DFT results

1. monoclinic Sn$_2$Ge$_3$SeTe$_4$ (No. 8), neutral vacancy on the Te sublattice (V$_{Te}$) (site 2 of 4), cell size N$_{atoms}$ = 30: DFT (LDA) theoretical HOMO-LUMO energy gap ΔE$_{HL}$ 0.033 eV
2. zinc-blende ZnO, P replacing O (P$_{O}$), 1 of 16 replaced: DFT-PBEsol theoretical HOMO-LUMO energy gap ΔE$_{HL}$ 0.000 eV
3. orthorhombic CdZnSeTe (No. 25), In replacing Cd (In$_{Cd}$), 25% In-doped: DFT (LDA) theoretical HOMO-LUMO energy gap ΔE$_{HL}$ 0.000 eV
4. monoclinic In$_2$Ga$_2$PAs$_3$ (No. 6): DFT (LDA) theoretical HOMO-LUMO energy gap ΔE$_{HL}$ 0.079 eV
5. NiCN2 (Cmcm), As substituting for N, 1 in 16: HSE12s theoretical HOMO-LUMO energy gap ΔE$_{HL}$ 2.196 eV, total magnetic moment per cell 0.000 Bohr magnetons, largest single-site spin moment (m$_{max}$) 1.706 Bohr magnetons
6. Ge7S3SeTe3 (P1), neutral S interstitial, 70-atom cell: DFT (r2SCAN) theoretical HOMO-LUMO energy gap ΔE$_{HL}$ 0.000 eV
7. rhombohedral SnGe$_3$Te$_4$ (No. 160), neutral Te-on-Ge antisite (Te$_{Ge}$), cell size N$_{atoms}$ = 32: hybrid DFT (HSE06) theoretical HOMO-LUMO energy gap ΔE$_{HL}$ 0.000 eV
8. trigonal SrMn$_2$F$_6$ (No. 162), neutral vacancy on the F sublattice (V$_{F}$), cell size N$_{atoms}$ = 27: hybrid DFT (HSE06) theoretical HOMO-LUMO energy gap ΔE$_{HL}$ 1.530 eV, total magnetic moment per cell 29 Bohr magnetons, largest single-site spin moment (m$_{max}$) 4.464 Bohr magnetons
9. vysotskite (PdS) (No. 84), Ni replacing Pd (Ni$_{Pd}$) (site 3 of 3), 1 of 16 replaced: r2SCAN+rVV10 theoretical HOMO-LUMO energy gap ΔE$_{HL}$ 0.111 eV
10. monoclinic CdZn$_7$S$_8$ (No. 6), As replacing S (As$_{S}$) (site 6 of 8), 1 of 16 replaced: hybrid DFT (HSE06) theoretical HOMO-LUMO energy gap ΔE$_{HL}$ 0.000 eV
11. MgLuAlO4 (R3m), neutral O vacancy (next to 1 Al), 28-atom cell: HISS theoretical HOMO-LUMO energy gap ΔE$_{HL}$ 3.197 eV
12. Sn$_4$GeS$_5$Se$_5$, neutral vacancy on the S sublattice (V$_{S}$) (site 1 of 5) in a sheet, cell size N$_{atoms}$ = 30: DFT-PBEsol (remark: doubtful: the moment doesn't fit the electron count, so bands are partly filled on this k-mesh) theoretical HOMO-LUMO energy gap ΔE$_{HL}$ 0.000 eV
13. monoclinic Ta$_2$RuSi$_2$ (No. 12), Ag replacing Ru (Ag$_{Ru}$), 1 of 6 replaced: hybrid DFT (HSE06) theoretical HOMO-LUMO energy gap ΔE$_{HL}$ 0.000 eV
14. tetragonal LaCu$_2$BiO$_2$Te$_2$ (No. 99), neutral vacancy on the Te sublattice (V$_{Te}$) (site 2 of 2), cell size N$_{atoms}$ = 32: GAM theoretical HOMO-LUMO energy gap ΔE$_{HL}$ 0.116 eV
15. kesterite Cu2ZnSnSe4 (I-4), Zr substituting for Cu (site 2 of 2), 1 in 10: optB88-vdW theoretical HOMO-LUMO energy gap ΔE$_{HL}$ 0.000 eV
16. barium manganese tungstate (No. 139), substitutional Mo on the W site, 1 in 4: mBEEF (remark: not the ground state; doubtful: the result may owe much to the strain of another method's geometry) theoretical HOMO-LUMO energy gap ΔE$_{HL}$ 0.018 eV
17. chalcopyrite AgAlS2 (I-42d), W substituting for Ag, 1 in 8: HISS theoretical HOMO-LUMO energy gap ΔE$_{HL}$ 0.947 eV, total magnetic moment per cell 5 Bohr magnetons, largest single-site spin moment (m$_{max}$) 2.908 Bohr magnetons
18. monoclinic SnGe$_3$S$_2$Te$_2$ (No. 6), Pb replacing Ge (Pb$_{Ge}$) (next to 1 S), 1 of 12 replaced: DFT-PBEsol theoretical HOMO-LUMO energy gap ΔE$_{HL}$ 0.073 eV
19. SiGe (R3), As substituting for Ge (next to 2 Ge and 2 Si), 1 in 16: hybrid DFT (HSE06) theoretical HOMO-LUMO energy gap ΔE$_{HL}$ 0.000 eV
20. In8P4As3Sb (Cm), Hg substituting for In (site 7 of 8), 1 in 16: DFT (LDA) theoretical HOMO-LUMO energy gap ΔE$_{HL}$ 0.000 eV
21. orthorhombic InAsS$_3$ (No. 62), Si replacing As (Si$_{As}$), 1 of 8 replaced: HSE06+D3(BJ) theoretical HOMO-LUMO energy gap ΔE$_{HL}$ 0.000 eV
22. triclinic Mg$_5$SbZn$_3$S$_9$ (No. 1), dopant pair: middle: r2SCAN+D3(BJ) theoretical HOMO-LUMO energy gap ΔE$_{HL}$ 0.861 eV
23. orthorhombic CsIn$_3$ (No. 22): AM05 theoretical HOMO-LUMO energy gap ΔE$_{HL}$ 0.027 eV
24. rhombohedral CsRb$_2$Ag$_3$As$_2$ (No. 166), neutral vacancy on the As sublattice (V$_{As}$), cell size N$_{atoms}$ = 32: hybrid DFT (HSE06) theoretical HOMO-LUMO energy gap ΔE$_{HL}$ 0.000 eV